[r2SCAN on r2SCAN+rVV10 geometries] freestanding (011)-oriented monoclinic ZrO2 (P21/c) thin film with a thickness of 8 cation layers, with 5 H2O taken up on each face per 38 Å² cell (remark: not checked against measurements): energy measured from the monoclinic (P21/c) bulk and a reservoir of free H2O at 0 K = -233.8 meV per cation
[PBEsol on r2SCAN+rVV10 geometries] unsupported 6-cation-layer (100) slab cleaved from ferroelectric o-Hf0.5Zr0.5O2 (Pca21), polar axis c, Hf and Zr in alternate planes, with 1 H2O taken up on each face per 26 Å² cell (remark: not checked against measurements): energy measured from the monoclinic (P21/c) bulk and a reservoir of free H2O at 0 K = 148.0 meV per cation, relative energy of the parent bulk polymorph, referenced to bulk monoclinic P21/c = 55.2 meV per cation